Computed values

rock salt AgCl (No. 225), external pressure of 4 GPa
functional: GFN1-xTB (tight binding)
remark: doubtful
hole mass (harmonic mean over directions): 0.868 m_e

defect chalcopyrite CdAl2S4 (I-4), +2.4% biaxial strain in the (110) plane
functional: DFT (r2SCAN)
remark: doubtful
hole mass (harmonic mean over directions): 1.579 m_e

O₈Si₃Zr (No. 42), biaxially strained by +1.5% in the (100) plane
functional: DFT (r2SCAN)
remark: doubtful
hole mass (harmonic mean over directions): 1.891 m_e

YSc2Ga2N5 (Imm2), +1.6% uniaxial strain along [001], other dimensions held
functional: DFT (r2SCAN)
hole mass (harmonic mean over directions): 0.457 m_e
energy relative to the unstrained cell: 3.269 meV/atom
uniaxial stress, positive in tension: 5.433 GPa

AlIn₃O₈Zn₂ (No. 166)
functional: PBEsol+U
hole mass (harmonic mean over directions): 1.439 m_e

Ag2PbSnSe4 (I-4), +2.25% shear strain between [110] and [001]
functional: PBE+D3(BJ)
remark: doubtful
hole mass (harmonic mean over directions): 0.738 m_e

AlLaO₃ (No. 156)
functional: DFT-PBE
remark: doubtful
hole mass (harmonic mean over directions): 1.156 m_e

AlGaIn₂O₆ (No. 8)
functional: DFT (r2SCAN)
remark: doubtful: two programs disagree under PBEsol
hole mass (harmonic mean over directions): 2.365 m_e

Al₃N₈Sc₃Y₂ (No. 8)
functional: DFT (r2SCAN)
hole mass (harmonic mean over directions): 1.025 m_e

GeHfO₇Sc₂ (No. 8), biaxially strained by +2% in the (001) plane
functional: DFT (r2SCAN)
remark: doubtful
hole mass (harmonic mean over directions): 3.136 m_e

HgLiNaTe₂ (No. 115)
functional: WC
hole mass (harmonic mean over directions): 0.169 m_e

KMoS₂ (No. 2), -2% uniaxial deformation along [100]
functional: DFT-PBE
remark: doubtful
hole mass (harmonic mean over directions): 2.177 m_e